DFT results

| formula | space group | case | functional | remark | solution energy referenced to the solute's elemental chemical potential [eV] |
|---|---|---|---|---|---|
| Ti4C3N | Pm-3m | dilute O_N | DFT-r2SCAN | with a chemical potential of -3.18 eV for the replaced atom | -5.20 |
| ordered NiGe0.75Si0.25 | P21/m | isolated P solute atom | DFT-r2SCAN | it replaces Si; with a chemical potential of -0.53 eV for the replaced atom | -0.50 |
| ω-WB2 | - | dilute Zr_W | DFT-r2SCAN | with a chemical potential of -0.51 eV for the replaced atom | -1.52 |
| ScPdGe | P-62m | isolated Cu solute atom | DFT-r2SCAN | it replaces Pd; with a chemical potential of -1.13 eV for the replaced atom | -0.26 |
| fluorite-type CoSi2 | Fm-3m | isolated Pt solute atom | DFT-r2SCAN | it replaces Co; with a chemical potential of -1.2 eV for the replaced atom | -1.43 |
| eta2-CuAl | C2/m | isolated Ru solute atom | DFT-r2SCAN | it replaces Cu; with a chemical potential of -0.32 eV for the replaced atom | -1.35 |
| Ti4ON3 | Pm-3m | isolated Si solute atom | DFT-r2SCAN | it replaces Ti; with a chemical potential of -1.0 eV for the replaced atom | 2.83 |
| Nb3Te4 | P63/m | isolated Mo solute atom | r2SCAN+rVV10 | it replaces Nb; with a chemical potential of -0.65 eV for the replaced atom | 0.26 |
| Ca4Ni3C5 | C2/m | dilute Nb solute | DFT-r2SCAN | it replaces Ni; with a chemical potential of -0.28 eV for the replaced atom | 1.20 |
| eta-Ti4Ni2O | - | isolated Cu solute atom | DFT-r2SCAN | it replaces Ni; with a chemical potential of -0.94 eV for the replaced atom | -0.37 |
| TiTaC2 | P4/mmm | isolated Cu solute atom | DFT-r2SCAN | it replaces C; with a chemical potential of -0.82 eV for the replaced atom | 2.33 |
| Hf2Si | I4/mcm | isolated Sr solute atom | DFT-r2SCAN | it replaces Hf; with a chemical potential of -0.52 eV for the replaced atom | 3.49 |